DFT results

At the RPBE level, HfGe2Si3N8 [No. 6] shows a computed energy gap of 2.87 eV. According to GGA-PBEsol, SrLa(11-20) surface [No. 187] (9.6 Å slab) has a computed energy gap of 0.00 eV. According to revPBE, HgTe (mercuric telluride) [No. 216] has a computed energy gap of 0.00 eV. In experiments on it, the band gap is 0.0 eV (zincblende, 298 K, zero-gap, direct). According to DFT-LDA, Mg2SnSiN4(100) surface [No. 82] (11.8 Å slab) has a computed energy gap of 0.20 eV. At the GGA-PBE level, triclinic ruthenium tetraphosphide(001) surface (18.5 Å slab) shows a computed energy gap of 0.43 eV. Experimentally, bulk RuP4 (h, triclinic, P-1) has a band gap of 0.64 eV (powder, 400 to 550 K, thermal gap, twice the resistivity activation energy, resistivity vs temperature). At the HSE06@PBE level, B3As2Sb [Imm2] shows a computed energy gap of 1.42 eV. According to r²SCAN, Na2TaNbO6 [No. 146] has a computed energy gap of 3.12 eV. According to GGA-PBEsol, Li4SiCPN3 [No. 38] has a computed energy gap of 1.40 eV.